Computed values

Compound & Symmetry & Case & Theory & Remark & Result \\
\hline
GaS6Y3 & #36 & - & DFT-r2SCAN & signs depend on the cell's orientation & Pockels coefficient r33 2.46 pm/V; Pockels coefficient r23 -1.73 pm/V; Pockels coefficient r42 -1.30 pm/V; Pockels coefficient r13 -1.03 pm/V; Pockels coefficient r51 -0.90 pm/V \\
Zr2SeS3 & C2/m & - & r²SCAN+rVV10 and r²SCAN & - & wavenumber ν̃ of the most intense IR line 138 cm⁻¹; intensity of the strongest IR band 1407 km/mol; total intensity of the IR-active modes 4704 km/mol; maximum polar LO phonon wavenumber 338 cm⁻¹ \\
InS2Ta & #187 & - & DFT-r2SCAN & - & calculated electronic band gap E_g with SOC included 0.00 eV \\
GaAlTe3 & Cc & holes & HSE06 + SOC & - & highest power factor normalised by the relaxation time at room temperature 5.1 ×10¹⁰ W/(m K² s); highest power factor normalised by the relaxation time at 600 K 15 ×10¹⁰ W/(m K² s); highest power factor normalised by the relaxation time at 900 K 26 ×10¹⁰ W/(m K² s) \\
MgP2O6 & C2/c & - & DFT-r2SCAN & without LO-TO splitting & top zone-centre optical mode 1347 cm⁻¹ \\
ZnInAlSe4 & I-4 & electrons & HSE06 + SOC & - & maximum S²σ/τ at room temperature for abs(S) ≥ 100 μV/K 1.7 ×10¹⁰ W/(m K² s); maximum S²σ/τ at 600 K for abs(S) ≥ 100 μV/K 4.8 ×10¹⁰ W/(m K² s); maximum S²σ/τ at 900 K for abs(S) ≥ 100 μV/K 15 ×10¹⁰ W/(m K² s) \\
2H-silver gallium oxide & - & at T = 300 K & DFT-r2SCAN & - & frequency below which phonons contribute 50% of κ_L in 100 nm grains 116 cm⁻¹; frequency below which phonons contribute 90% of κ_L in 100 nm grains 261 cm⁻¹ \\
As2CuYZn & #156 & - & DFT-r2SCAN & - & specific heat at constant volume at 298 K 0.324 J/g·K \\
Ca2FeSbO6 & P21/c & at 600 K & r²SCAN+U & - & phononic part of the thermal conductivity for heat flow along the crystallographic a axis 3.3 W/(m K); lattice thermal conductivity along the b axis 3.2 W/(m K); lattice thermal conductivity along [001] 3.4 W/(m K) \\
strontium selenogallate & #66 & at T = 600 K & r²SCAN+rVV10 & - & median group velocity v_g of the heat carriers in the most thermally resistive direction 1.4 km/s; median heat-carrier lifetime in the least thermally conductive direction 7.9 ps \\
B2Ba2CoO6 & #12 & at T = 300 K & r²SCAN+U & - & phononic part of the thermal conductivity for heat flow along the crystallographic a axis 2.7 W/(m K); lattice thermal conductivity along the b axis 2.9 W/(m K); lattice thermal conductivity along [001] 2.0 W/(m K) \\
CoSiTa & #62 & electron transport & r²SCAN + SOC & The undoped crystal's own electrons and holes change the coefficient by 10 μV/K or more up to 10²¹ per cm³ at 300 K, up to 10²¹ at 600 K and up to 10²¹ at 900 K, and the second set's often at heavier doping and lower temperature too. Those values, of which some even have their sign reversed, hang on the overlap, and on giving electrons and holes the same relaxation time. HSE06 gives these bands no gap & thermoelectric power at 600 K and a carrier density of 1e+18 cm⁻³ -2 uV/K; thermoelectric power at 600 K and a carrier density of 1e+19 cm⁻³ -3 uV/K; thermoelectric power at 600 K and a carrier density of 1e+20 cm⁻³ -4 uV/K; thermoelectric power at 600 K and a carrier density of 1e+21 cm⁻³ -22 uV/K \\